Computed values

CaMg2Hf9N3 (P-3m1, #164) by AM05 (remark: doubtful: it includes the strain energy of another functional's geometry) => mixing enthalpy with respect to Pm-3m MgHf3N and Pm-3m CaHf3N 18.86 meV atom⁻¹